When GaCu3 in #225 is calculated with r2SCAN+SOC, the heat of formation is -0.09 eV atom⁻¹.
When Pt4Ag2InGa in P4/mmm (+2% biaxial strain in the (001) plane) is calculated with PET-MAD-S 1.6 (machine-learned potential), the strain-induced change in total energy is 5.984 meV atom⁻¹ and the average in-plane stress (tensile positive) is 2.780 GPa.
When Hf4FeCu3 in Pmmm is calculated with PET-OMat-S (machine-learned potential), the lowest zone-center optical phonon frequency (negative if imaginary) is -34.30 cm-1.
When Mg8S5Se2Te in #156 is calculated with rMS-RPBEl, the m_h* (harmonic average over directions) is 0.480 m₀.
When Cu2AgO4 in #74 is calculated with rSCAN, the electronic density of states near the Fermi level (within about 0.4 eV) is 0.435 states/eV per atom.
We ran rVV10 on C6H3I2NTe3 in #2 and found that its heat of formation is 0.22 eV atom⁻¹.
We ran r2SCAN+D3(BJ) on PtSrCl6 in #166 and found that its average volume per atom is 25.7 Å3/atom.
When Mg3STe2 in Imm2 is calculated with HSE06 hybrid DFT, the theoretical VBM–CBM gap is 2.84 eV.
We ran DFT (PBEsol) on Ta2TiO6 in C2/m (C2/m order with 33% unlike pairs) (remark: doubtful) and found that its average volume per atom is 11.3 Å3/atom.
When Li4UO5 in I4/m is calculated with SOGGA11, the theoretical VBM–CBM gap is 2.20 eV.
We ran mBEEF on Bi4AuPd2 in #166 (at 3 gigapascals) and found that its electronic density of states near the Fermi level (within about 0.2 eV) is 0.367 states/eV per atom.
We ran HSE12s on Sn4CuAuNi2 in #164 and found that its theoretical VBM–CBM gap is 0.00 eV.
When Au2Mg2Ba in #139 is calculated with WC, the theoretical VBM–CBM gap is 0.00 eV.
Experiment gives Ne (solid, Fm-3m) an electron mass of 0.5 m_e (from Wannier series of CH3I impurity, impurity exciton spectra). We ran HSE06+D3 on Ne (neon) in #225 and found that its average electron effective mass is 0.76 m₀.
When Cu2ZnSiTe4 in P1 is calculated with PET-MAD-S 1.6 (machine-learned potential), the average volume per atom is 26.7 Å3/atom.
We ran DFT (PBEsol) on Ga3InLa4O12 in #2 and found that its theoretical VBM–CBM gap is 3.40 eV.